| Formula | Case | Method | Remark | Result |
|---|---|---|---|---|
| gas-phase reaction Zn(OEt)2 + HF → ZnF(OEt) + EtOH | - | PBE0-D3(BJ) | not checked against measurements | molar enthalpy of reaction, Δ_rH_m, at 298 K -31.2 kJ/mol; entropy of reaction at 298 K and 1 bar 31 J/(mol K) |
| gas-phase reaction Al(N(CH3)2)2Cp → Al(CH3NCH2)Cp + HN(CH3)2 | - | r2SCAN+rVV10//PBE0-D3(BJ) | not checked against measurements | 298 K enthalpy of reaction 243.5 kJ/mol |
| gas-phase reaction GeH3(nPr) → GeH2 + C3H8 | - | ωB97M-V//PBE0-D3(BJ) | not checked against measurements | molar enthalpy of reaction, Δ_rH_m, at 298 K 125.6 kJ/mol; ΔG_rxn at 298 K and 1 bar 81 kJ/mol; ΔG_rxn at 500 K and 1 bar 51 kJ/mol; ΔG_rxn at 700 K and 1 bar 21 kJ/mol |
| the gas-phase oxidative addition Ru(tmm)(CO)2 + CH4 → RuH(CH3)(tmm)(CO)2 | tmm: trimethylenemethane | PBE0-D3(BJ)//ωB97X-D3(BJ) | the same calculation in ωB97M-V missed its lab check on transition metals' reaction enthalpies; a species has a lower, rearranged form | H(products) − H(reactants) at 298 K 190.9 kJ/mol |